NH2/NH-terminated β-Si3N4(10-10) with 4.5 NH2 nm⁻² and 4.5 NH nm⁻², N atom (bonded to 2 C and Hf; one of 4 alike) of intact adsorbed Hf(NMe2)4, adsorption density 0.76 nm⁻² | PBEsol ΔSCF on r2SCAN+rVV10 geometries (remark: its lab check passed, but had no case like this) | N 1s core-level binding energy (CLBE, from the surface's pre-adsorption vacuum level, aligned to one measured peak): 401.05 eV | N 1s binding energy shift relative to the substrate peak: -0.42 eV
zinc-blende InP, H interstitial (H_i), charge 0, spin 1/2, about C3v symmetry, nucleus: P with 1 H at 1.46 Å and 3 In at 2.57 Å, 3.02 Å from the atom with the most spin | PBEsol on HSE06 geometries (remark: this charge is never the stable one; the isotropic part lacks core polarization; in a test radical the isotropic part was over 25% off the all-electron value) | ³¹P isotropic hyperfine interaction a_iso: 267 MHz | ³¹P dipolar HFC A_dip (A∥ = A_iso + 2A_dip): -7.67 MHz
wurtzite InN (P63mc, No. 186), Hf-for-In substitution (Hf_In), defects of charge +1 at 1×10²⁰ cm⁻³, no scattering by free electrons or holes, mean over crystal directions | r2SCAN + T-matrix and Boltzmann transport (remark: this method missed its lab check on dopants that give free carriers; the defect's scattering is probably a little low) | phonon thermal conductivity at 300 K with mean free paths limited to 20 nm by boundary scattering: 11.7 W/m-K | phonon thermal conductivity at 300 K with mean free paths limited to 100 nm by boundary scattering: 31.0 W/m-K | phonon thermal conductivity at 300 K with mean free paths limited to 1000 nm by boundary scattering: 64.5 W/m-K
aqueous cleavage of the Si-B bond of SiH2(OH)-BH3⁻ (a cluster model of boron-doped silicon) by water (helped by NH3), with 3 extra water molecules treated explicitly, 1 mol L⁻¹ etchant, direct pathway involving no adduct | DLPNO-CCSD(T)/CBS//B3LYP-D4 plus ωB97M-V/SMD solvation (remark: this method missed its lab check; the change with temperature is unreliable) | common logarithm of the transition-state theory (TST) rate per bond per second in 1 molar etchant at 80 °C: -11.2